Simulation summary

amorphous SiO2 with 4.1 OH/nm², reaction [C2H2N3]* + MoO2Cl2 → Cl* + [C2H2N3]MoO2Cl at a full inhibitor layer of 1,2,4-triazole (bound by triazole + OH* → C2H2N3* + H2O; 3.4 per nm²), 1.45 nm² supercell, gas pressure 10 Pa by transition-state theory on r²SCAN+rVV10 (remark: not checked against measurements; from a constrained structure, not a true saddle; one patch of a glass that a learned potential made; the slab has a lower form; with estimated vibrations) -> log10 of the net rate per site in s⁻¹, ignoring competing reactions (250 °C) -8.3, log10 of the net rate per site in s⁻¹, ignoring competing reactions (400 °C) -6.5, log10 of the net rate per site in s⁻¹, ignoring competing reactions (550 °C) -5.3
amorphous HfO2 with 6.7 OH/nm², reaction O-H* + HfCl4 → O-HfCl3* + HCl at a full inhibitor layer of butanethiol (bound by BuSH + OH* → C4H9S* + H2O; 3.3 per nm²), 1.19 nm² supercell, gas pressure 10 Pa by transition-state theory on optB88-vdW//r²SCAN+rVV10 (remark: not checked against measurements; from a constrained structure, not a true saddle; one patch of a glass that a learned potential made; with estimated vibrations) -> log10 of the net rate per site in s⁻¹, ignoring competing reactions (150 °C) 4.0, log10 of the net rate per site in s⁻¹, ignoring competing reactions (250 °C) 4.1, log10 of the net rate per site in s⁻¹, ignoring competing reactions (350 °C) 4.0
amorphous Ta2O5 with 4.7 OH/nm², reaction O-H* + MoO2Cl2 → O-MoOCl2(OH)* at a full inhibitor layer of trimethoxy(propyl)silane (bound by Si(nPr)(OMe)3 + H* → SiC5H13O2* + CH4O; 1.6 per nm²), 1.27 nm² supercell, gas pressure 10 Pa by transition-state theory on ωB97M-V//r²SCAN+rVV10 (remark: not checked against measurements; one patch of a glass that a learned potential made; the product can fall back, so it assumes a further step that takes 1 s; the slab has a lower form; with estimated vibrations) -> log10 of the net rate per site in s⁻¹, ignoring competing reactions (250 °C) -6.2, log10 of the net rate per site in s⁻¹, ignoring competing reactions (400 °C) -7.7, log10 of the net rate per site in s⁻¹, ignoring competing reactions (550 °C) -8.8
amorphous WO3 with 4.1 OH per nm² (a model of tungsten's native oxide), reaction O-[C3H9Si]* + Ru(EtCp)2 → O-Ru(EtCp)* + [C3H9Si]EtCp (Ru(EtCp)2 = bis(ethylcyclopentadienyl)ruthenium) at a full inhibitor layer of (dimethylamino)trimethylsilane (bound by SiMe3(NMe2) + H* → SiC3H9* + C2H7N; 2.7 per nm²), 1.46 nm² cell, gas at 10 Pa by transition-state theory on rev-vdW-DF2//r²SCAN+rVV10 (remark: not checked against measurements; from a constrained structure, not a true saddle; one patch of a glass that a learned potential made; the final products' energy is unknown; with estimated vibrations) -> log10 of the net rate per site in s⁻¹, ignoring competing reactions (150 °C) -54.7, log10 of the net rate per site in s⁻¹, ignoring competing reactions (250 °C) -44.5, log10 of the net rate per site in s⁻¹, ignoring competing reactions (350 °C) -37.5
clean (110) surface of molybdenum, reaction [O]* + MoO2Cl2 → Cl* + [O]MoO2Cl* at a full inhibitor layer of butanoic acid (bound by nPrCOOH → C4H7O* + O* + ½ H2; 3.9 per nm²), 1.54 nm² supercell, gas pressure 10 Pa by transition-state theory on r²SCAN+rVV10 (remark: not checked against measurements; the product can fall back, so it assumes a further step that takes 1 s; with estimated vibrations) -> log10 of the net rate per site in s⁻¹, ignoring competing reactions (250 °C) 3.7, log10 of the net rate per site in s⁻¹, ignoring competing reactions (400 °C) -0.2, log10 of the net rate per site in s⁻¹, ignoring competing reactions (550 °C) -2.7
clean (0001) surface of ruthenium, reaction Ru(PhEt)(Et-chd) → Ru(PhEt)* + Et-chd* (Ru(PhEt)(Et-chd) = (1-ethyl-1,4-cyclohexadiene)(ethylbenzene)ruthenium) at a full inhibitor layer of bis(dimethylamino)dimethylsilane (bound by SiMe2(NMe2)2 → SiC6H17N2* + ½ H2; 1.9 per nm²), less one molecule per cell,, 1.57 nm² supercell, gas pressure 10 Pa by transition-state theory on optB88-vdW//r²SCAN+rVV10 (remark: not checked against measurements; a by-product's leaving isn't counted; its electronic state is in doubt; the product can fall back, so it assumes a further step that takes 1 s; with estimated vibrations) -> log10 of the net rate per site in s⁻¹, ignoring competing reactions (150 °C) 2.5, log10 of the net rate per site in s⁻¹, ignoring competing reactions (250 °C) 1.5, log10 of the net rate per site in s⁻¹, ignoring competing reactions (350 °C) -0.9
clean (111) surface of copper, reaction HfCp(NMe2)3 → C11H22HfN3* + H* (by C-H scission; HfCp(NMe2)3 = (cyclopentadienyl)tris(dimethylamido)hafnium) at a full inhibitor layer of butylamine (bound by BuNH2 → C4H10N* + ½ H2; 6.1 per nm²), 1.48 nm² supercell, gas pressure 10 Pa by transition-state theory on rev-vdW-DF2//r²SCAN+rVV10 (remark: not checked against measurements; a surface atom is drawn up, over an unknown barrier; from a constrained structure, not a true saddle; the final products' energy is unknown; with estimated vibrations) -> log10 of the net rate per site in s⁻¹, ignoring competing reactions (150 °C) -47.8, log10 of the net rate per site in s⁻¹, ignoring competing reactions (250 °C) -39.2, log10 of the net rate per site in s⁻¹, ignoring competing reactions (350 °C) -33.3
hydrogen-passivated Si0.5Ge0.5(100)-(2×1) surface with a single H on every dimer atom, reaction Ge-H* + SiH4 → Ge-SiH3* + H2, 1.22 nm² supercell, gas pressure 10 Pa by transition-state theory on HSE06-D3(BJ)//r²SCAN+rVV10 (remark: r2SCAN+rVV10 missed its lab check on sticking probabilities; one random arrangement of the alloy) -> log10 of the net rate per site in s⁻¹, ignoring competing reactions (150 °C) -18.6, log10 of the net rate per site in s⁻¹, ignoring competing reactions (250 °C) -14.5, log10 of the net rate per site in s⁻¹, ignoring competing reactions (350 °C) -11.8, log10 of the net rate per site in s⁻¹, ignoring competing reactions (450 °C) -9.8